First-principles data

| formula | space group | case | method | remark | result |
|---|---|---|---|---|---|
| orthorhombic SrIrIn6 | Pmma | neutral point defect Sr_In (site 1 of 5), 32-atom supercell | DFT-PBEsol | - | density of states within about 0.4 eV of the Fermi level 0.345 states/eV per atom |
| trigonal TiPt2S2Se4 | P-3m1 | point defect I_Se (site 1 of 2), 1 in every 16 substituted | rVV10 | - | density of states within about 0.4 eV of the Fermi level 0.504 states/eV per atom |
| orthorhombic Mg2Si | Pnma | point defect As_Si, 1 in every 16 substituted | DFT-r2SCAN | - | density of states within about 0.4 eV of the Fermi level 0.147 states/eV per atom |
| hexagonal Ba3ZrRu2O9 | P63/mmc | point defect P_O (next to 2 Ru), 1 in every 18 substituted | r2SCAN+D3(BJ)-ATM | - | density of states within about 0.4 eV of the Fermi level 0.401 states/eV per atom |
| orthorhombic HfW2MoSi8 | Fmmm | point defect As_Si (next to 1 Mo, 5 Si and 4 W), 1 in every 16 substituted | DFT-r2SCAN | - | density of states within about 0.4 eV of the Fermi level 0.257 states/eV per atom |
| rock-salt ZrN | Fm-3m | Sb substituting for Zr, 1 in 16 | HISS | - | density of states within about 0.4 eV of the Fermi level 0.256 states/eV per atom |
| Sr4Pt2Cd6AlGa7 | I-42m | - | DFT-HSE06 | - | density of states within about 0.4 eV of the Fermi level 0.378 states/eV per atom |
| hexagonal Zr5Pb3Sb | P63/mcm | - | DFT-HSE06 | - | density of states within about 0.4 eV of the Fermi level 0.371 states/eV per atom |
| Zr4Zn2In5 | P2/m | Hg substituting for Zn, 25% Hg | DFT-HSE06 | - | density of states within about 0.4 eV of the Fermi level 0.333 states/eV per atom |
| trigonal In3Al3N2As4 | P3m1 | - | r2SCAN+SOC | - | density of states within about 0.4 eV of the Fermi level 0.053 states/eV per atom |
| orthorhombic W2TiMoSi4 | Pmm2 | point defect Nb_W (site 3 of 4), 1 in every 8 substituted | DFT-r2SCAN | - | density of states within about 0.4 eV of the Fermi level 0.455 states/eV per atom |
| IrPt2Al3 | I4/mmm | - | OFR2 | - | density of states within about 0.4 eV of the Fermi level 0.229 states/eV per atom |
| rhombohedral Sc8C4N | R-3m | point defect P_N, 1 in every 4 substituted | DFT-HSE06 | doubtful: the average over energy may be far from the value at the Fermi level itself, and can even change the other way | density of states within about 0.4 eV of the Fermi level 0.362 states/eV per atom |
| CaPt4Au8 | C2/m | - | r2SCAN+SOC | - | density of states within about 0.4 eV of the Fermi level 0.456 states/eV per atom |
| trigonal NbS | P3m1 | point defect Li_Nb, 1 in every 18 substituted | r2SCAN+rVV10 | - | density of states within about 0.4 eV of the Fermi level 0.534 states/eV per atom |
| TaMn2S6 | - | point defect Se_S (next to 2 Mn and 1 Ta) in a sheet, 1 in every 18 substituted | DFT-PBEsol | - | density of states within about 0.4 eV of the Fermi level 0.392 states/eV per atom; spin polarisation near the Fermi level -48.99 %; net spin moment of the cell 14.83 μB; largest spin moment on one atom 2.529 μB |
| monoclinic Y4AgSeS2 | P2/m | neutral point defect Se_Ag, 32-atom supercell | DFT-PBEsol | - | density of states within about 0.4 eV of the Fermi level 0.479 states/eV per atom |
| hexagonal CaInGe | P63/mmc | point defect Ta_Ca (next to 6 Ge), doped with 6.25% tantalum | DFT-PBEsol | - | density of states within about 0.4 eV of the Fermi level 0.323 states/eV per atom |
| orthorhombic Ti3Ir2NiInAl2 | Amm2 | neutral point defect Ni_Ir, 27-atom supercell | DFT-r2SCAN | - | density of states within about 0.4 eV of the Fermi level 0.436 states/eV per atom |
| monoclinic Ga4Al4N5As3 | Cm | - | DFT-PBEsol | - | density of states within about 0.4 eV of the Fermi level 0.082 states/eV per atom |
| tetragonal YGa6 | P4/nbm | neutral point defect Y_Ga (5-fold site), 28-atom supercell | vdW-DF3-opt1 | - | density of states within about 0.4 eV of the Fermi level 0.337 states/eV per atom |
| Mo2IrCo | P4/mmm | Mn substituting for Co, 1 in 8 | DFT-PBEsol | - | density of states within about 0.4 eV of the Fermi level 0.797 states/eV per atom |
| orthorhombic Sc2Ti2MoAl3 | F222 | - | AM05 | doubtful: the average over energy may be far from the value at the Fermi level itself, and can even change the other way | density of states within about 0.4 eV of the Fermi level 0.551 states/eV per atom |
| SnSb3Te6 | - | Cl substituting for Te (site 3 of 6) in a sheet, 1 in 12 | r2SCAN+D3(BJ)-ATM | - | density of states within about 0.4 eV of the Fermi level 0.311 states/eV per atom |